{"compound": "KNa2P", "space_group": "Fm-3m", "method": "HSE12", "lowest optical phonon at the zone centre (negative if imaginary) [cm⁻¹]": 133.2}